First-principles data

At the vdW-DF2 level, tetragonal Mn1 Ni4 Pt1 Ru2 (#123) (on the lattice of MnCo2PtNi4) shows a density of states N(E) averaged over approximately E_F ± 0.2 eV of 1.341 states/eV per atom, a spin polarization around the Fermi energy of 13.11 % and a maximum local spin moment of 2.245 μB.
According to GGA-PBEsol, Cs2In2Bi2S (I4/mmm) has a density of states N(E) averaged over approximately E_F ± 0.2 eV of 0.428 states/eV per atom.
At the AM05 level, D022 NbPd₃ (#139) shows a density of states N(E) averaged over approximately E_F ± 0.2 eV of 0.463 states/eV per atom and an average v_F of 4.598 10⁵ m/s.
At the r2SCAN+D3(BJ)-ATM+SOC level, Ta3W3Mo2 (Immm) (+2.4% uniaxial strain along [001]) shows a density of states N(E) averaged over approximately E_F ± 0.2 eV of 0.480 states/eV per atom.
At the SOGGA level, tetragonal Ag1 Al6 Ba1 (#123) (on the lattice of BaAgZn6) shows a density of states N(E) averaged over approximately E_F ± 0.2 eV of 0.271 states/eV per atom.
At the GGA-PBEsol level, tetragonal Al2 Ni5 U1 (#139) shows a density of states N(E) averaged over approximately E_F ± 0.2 eV of 1.099 states/eV per atom, a spin polarization around the Fermi energy of 75.07 % and a maximum local spin moment of 0.990 μB.
According to GGA-PBEsol, orthorhombic Co2 Ir1 W1 (#63) (+1.6% biaxial strain in the (010) plane, other dimensions held) has a density of states N(E) averaged over approximately E_F ± 0.2 eV of 0.796 states/eV per atom, a spin polarization around the Fermi energy of 1.96 %, a maximum local spin moment of 0.358 μB, a strain energy per atom of 14.62 meV atom⁻¹ and a mean in-plane normal stress in the tension-positive convention of 11.62 GPa.
At the vdW-DF3-opt2 level, tetragonal Pd8 Zr1 (#139) shows a density of states N(E) averaged over approximately E_F ± 0.2 eV of 0.954 states/eV per atom.
According to GGA-PBEsol, orthorhombic Co1 Cr5 (#65) (on the lattice of V5Co) has a density of states N(E) averaged over approximately E_F ± 0.2 eV of 1.023 states/eV per atom, a spin polarization around the Fermi energy of 22.83 % and a maximum local spin moment of 1.353 μB.
At the r²SCAN level, hexagonal Co1 Mo1 Ru1 (#194) (remark: doubtful: the average over energy may be far from the value at the Fermi level itself, and can even change the other way) shows a density of states N(E) averaged over approximately E_F ± 0.2 eV of 0.601 states/eV per atom.
At the r²SCAN level, monoclinic Te4 Ti3 (#12) (at 4.5 GPa) shows a density of states N(E) averaged over approximately E_F ± 0.2 eV of 0.701 states/eV per atom.
At the DFT-LDA level, Au4B (R-3m) shows a density of states N(E) averaged over approximately E_F ± 0.2 eV of 0.344 states/eV per atom.
At the vdW-DF3-opt1 level, tetragonal Al1 Cu1 Ti4 (#123) (-0.75% biaxial strain in the (110) plane) shows a density of states N(E) averaged over approximately E_F ± 0.2 eV of 0.897 states/eV per atom.
At the LDA (VWN) level, orthorhombic Au1 Li2 (#71) shows a density of states N(E) averaged over approximately E_F ± 0.2 eV of 0.280 states/eV per atom and an average v_F of 7.877 10⁵ m/s.
According to BEEF-vdW, PdNi3B2 (Fmm2) (-1% uniaxial strain along [100]) has a density of states N(E) averaged over approximately E_F ± 0.2 eV of 0.608 states/eV per atom, a strain energy per atom of 0.751 meV atom⁻¹ and an applied uniaxial stress (σ > 0 for tension) of -2.227 GPa.
At the GGA-PBEsol level, Mn2CoIn (F-43m) (+3.6% biaxial strain in the (001) plane) (remark: doubtful) shows a density of states N(E) averaged over approximately E_F ± 0.2 eV of 0.725 states/eV per atom, an average v_F of 2.081 10⁵ m/s, a spin polarization around the Fermi energy of -7.23 %, a maximum local spin moment of 3.190 μB, a magneto-crystalline anisotropy energy per atom (positive values indicate an easy axis) of -0.053 meV atom⁻¹ and a magnetocrystalline anisotropy energy density (positive for an easy axis) of -0.626 MJ/m³.
At the TPSS level, tetragonal Au1 Ni2 Zn1 (#139) (remark: doubtful: the average over energy may be far from the value at the Fermi level itself, and can even change the other way) shows a density of states N(E) averaged over approximately E_F ± 0.2 eV of 0.871 states/eV per atom.
According to HSE, rhombohedral B1 Ga1 Zr2 (#166) (-0.5% biaxial strain in the (11-20) plane) has a density of states N(E) averaged over approximately E_F ± 0.2 eV of 0.369 states/eV per atom and an average v_F of 5.577 10⁵ m/s.
At the DFT-LDA level, Mo3Hg (Pm-3n) shows a density of states N(E) averaged over approximately E_F ± 0.2 eV of 0.522 states/eV per atom.
According to r2SCAN+rVV10, trigonal As3 In4 N1 (#156) (+1% uniaxial strain along [0001]) has a density of states N(E) averaged over approximately E_F ± 0.2 eV of 0.082 states/eV per atom, a strain energy per atom of 0.845 meV atom⁻¹ and an applied uniaxial stress (σ > 0 for tension) of 1.111 GPa.
According to DFT-LDA, hexagonal Ca1 Ni1 Si2 (#194) (-1% uniaxial strain along [0001]) has a density of states N(E) averaged over approximately E_F ± 0.2 eV of 0.317 states/eV per atom.
At the BEEF-vdW level, trigonal Mo3 Ni1 Pt2 Si3 (#156) shows a density of states N(E) averaged over approximately E_F ± 0.2 eV of 0.682 states/eV per atom.
According to GGA-PBEsol, MnRhBi3 (Cmmm) (remark: doubtful: it relaxed to a cell whose proportions differ from the given one's by over 8%) has a density of states N(E) averaged over approximately E_F ± 0.2 eV of 0.543 states/eV per atom, a spin polarization around the Fermi energy of -7.38 % and a maximum local spin moment of 3.734 μB.
At the GGA-PBEsol level, Sc2Fe3Ir (R-3m) (spins up-up-down) shows a density of states N(E) averaged over approximately E_F ± 0.2 eV of 1.234 states/eV per atom, a spin polarization around the Fermi energy of -12.58 %, a maximum local spin moment of 1.542 μB and a total energy with respect to the ferromagnetically initialised state of 96.69 meV per Fe atom.
According to GGA-PBEsol, tetragonal Bi1 Lu2 O2 (#139) (at 16 GPa) has a density of states N(E) averaged over approximately E_F ± 0.2 eV of 0.106 states/eV per atom.
According to r²SCAN, Mo4RuPt2Ni (Amm2) has a density of states N(E) averaged over approximately E_F ± 0.2 eV of 0.921 states/eV per atom.
At the GGA-PBEsol level, LaCuO3 (R-3c) (+1% uniaxial strain along [11-20]) shows a density of states N(E) averaged over approximately E_F ± 0.2 eV of 0.262 states/eV per atom, a strain energy per atom of 0.344 meV atom⁻¹ and an applied uniaxial stress (σ > 0 for tension) of 1.049 GPa.
At the r²SCAN level, CaNiSn (P4/nmm) (+2% uniaxial strain along [001], other dimensions held) shows a density of states N(E) averaged over approximately E_F ± 0.2 eV of 0.707 states/eV per atom, a strain energy per atom of 2.199 meV atom⁻¹ and an applied uniaxial stress (σ > 0 for tension) of 1.705 GPa.
According to DFT-LDA, tetragonal Co1 Ge1 Mn2 (#123) (-3% biaxial strain in the (001) plane) has a density of states N(E) averaged over approximately E_F ± 0.2 eV of 0.955 states/eV per atom, an average v_F of 2.225 10⁵ m/s, a spin polarization around the Fermi energy of -11.95 % and a maximum local spin moment of 2.344 μB.
At the r²SCAN level, orthorhombic B4 In1 P4 Sb1 (#44) shows a density of states N(E) averaged over approximately E_F ± 0.2 eV of 0.060 states/eV per atom.
According to MS-PBEl, trigonal Hf1 Se4 Ta1 (#164) (+1.5% biaxial strain in the (0001) plane, other dimensions held) has a density of states N(E) averaged over approximately E_F ± 0.2 eV of 0.407 states/eV per atom.
According to rev-vdW-DF2, rhombohedral Al1 Cu3 Ni3 Rh1 (#160) has a density of states N(E) averaged over approximately E_F ± 0.2 eV of 0.795 states/eV per atom.